crystal & space group & method & remark & result \\
\hline
sudburyite (PdSb) & - & DFT (PBEsol) & doubtful: differences from other cells or methods may come from unequal k-meshes, smearings or other settings & elastic constant C44 45.00 GPa \\
LiNi$_{2}$Co & P4/mmm & PET-OMat-S (machine-learned potential) & - & elastic constant C44 67.89 GPa; Poisson's ratio (Hill average) 0.255; longitudinal speed of sound in a polycrystal 5.036 km/s; transverse speed of sound in a polycrystal 2.889 km/s; elastic Debye temperature 426.3 K \\